formula  case  theory  remark  result
bilayer of GaSe-type GaInSe2 (Se-Ga-In-Se from the bottom) on GaSe-type GaInSe2 (Se-In-Ga-Se from the bottom) in AbbA BccB stacking  sites lettered from the bottom, anions in capitals  LDA  not checked against measurements  VB edge position relative to E_vac on the upper side -5.862 eV; conduction-band minimum (CBM) measured from the upper-surface vacuum level -4.764 eV
one chromium atom adsorbed on a 1T-phase HfS2 monolayer  -  HSE06//r²SCAN+rVV10  the same calculation in r2SCAN+rVV10 missed its lab check on barriers; the program warned about an electronic state; may depend on the cell and k-mesh  lowest hopping diffusion barrier 0.380 eV